At the GGA-PBEsol level, a neutral Si-on-S antisite (site 1 of 3) in Eu2SiS4 in P21/m (28-atom cell) shows a net spin moment of the cell of 54 μB and a largest spin moment on one atom of 6.752 μB.

At the GGA-PBEsol level, Ca2Ir2GaGe in P4mm shows an elastic constant C33 of 95.13 GPa, an elastic constant C44 of 34.68 GPa, a Poisson's ratio (Hill average) of 0.240, a longitudinal speed of sound in a polycrystal of 4.072 km/s, a transverse speed of sound in a polycrystal of 2.381 km/s and an elastic Debye temperature of 288.6 K.

According to rVV10, the Cl(Se) defect (site 3 of 7) in In₂Ga₆Se₇S in No. 156 (1 in 21) has a substitution energy of 0.4 eV.

At the HSE06 hybrid DFT level, LaGa4Al in Cmcm (remark: doubtful: it includes the strain energy of another functional's geometry) shows a formation energy of -0.4 eV/atom.